Computed values

tetragonal Al$_{5}$AuLa (space group P4/mmm); GGA-PBEsol; K$_{0}$: 81 GPa
LaSeF (space group R-3m); GGA-PBEsol; K$_{0}$: 60 GPa
rhombohedral ordered In$_{0.2}$Ga$_{0.4}$Al$_{0.4}$N (space group R3m); SevenNet-l3i5 (machine-learned potential); K$_{0}$: 162 GPa
cubic Cu$_{3}$LiTe$_{4}$Ti (space group P$\bar{4}$3m); HSE; K$_{0}$: 36 GPa
rhombohedral CoIrSi$_{4}$ (space group R$\bar{3}$m); PET-OMat-S (machine-learned potential); K$_{0}$: 167 GPa
cubic KNaS (space group F$\bar{4}$3m); GGA-PBEsol; K$_{0}$: 24 GPa
tetragonal Ba$_{2}$F$_{2}$OSe$_{2}$Zn$_{2}$ (space group I4/mmm); LDA; K$_{0}$: 81 GPa
trigonal Ru$_{3}$SiZr$_{2}$ (space group P$\bar{3}$m1); r²SCAN; K$_{0}$: 218 GPa
trigonal Hf$_{2}$SSe$_{5}$Ti (space group P3m1); rVV10; K$_{0}$: 37 GPa
hexagonal CGaMo$_{2}$ (space group P$\bar{6}$m2); GGA-PBEsol; K$_{0}$: 231 GPa
rhombohedral ordered Cd$_{0.6}$Zn$_{0.4}$Se$_{0.4}$Te$_{0.6}$ (space group R3m); PET-OMat-S (machine-learned potential); K$_{0}$: 41 GPa
orthorhombic Nb$_{5}$Pd (space group Cmmm); HSE; K$_{0}$: 190 GPa
tetragonal AsCa$_{2}$NaO (space group P4/mmm); PET-OMAD-S+D3(BJ) (machine-learned potential); K$_{0}$: 66 GPa
monoclinic Ag$_{2}$In$_{3}$LiO$_{6}$ (space group C2/m); MACE-MPA-0 (machine-learned potential); K$_{0}$: 96 GPa
orthorhombic Ge$_{3}$HfMn$_{3}$Sc$_{2}$ (space group Amm2); PET-OMat-S (machine-learned potential); K$_{0}$: 109 GPa
ScV3O6 (space group R3); MACE-MPA-0 (machine-learned potential); K$_{0}$: 190 GPa
CsRb3Na4Se2Te2 (space group I4mm); GGA-PBEsol; K$_{0}$: 19 GPa
tetragonal CaGePd$_{2}$Si (space group I4mm); MACE-MPA-0 (machine-learned potential); K$_{0}$: 88 GPa
orthorhombic C$_{3}$VZr$_{2}$ (space group Immm); GGA-PBEsol; K$_{0}$: 253 GPa
TaRh (space group P4/mmm); BEEF-vdW; K$_{0}$: 233 GPa
rhombohedral ordered Cd$_{0.5}$Zn$_{0.5}$S$_{0.25}$Se$_{0.75}$ (space group R3m); MACE-MPA-0 (machine-learned potential); K$_{0}$: 48 GPa
Ir2ZnGa (space group P4/mmm); MACE-MPA-0 (machine-learned potential); K$_{0}$: 227 GPa
SrLa2ZnO5 (space group I4/mcm); GGA-PBEsol; K$_{0}$: 113 GPa
tetragonal ordered Sc$_{0.25}$In$_{0.25}$Al$_{0.5}$N (space group P$\bar{4}$m2); PET-OMat-S+D3(BJ) (machine-learned potential); K$_{0}$: 163 GPa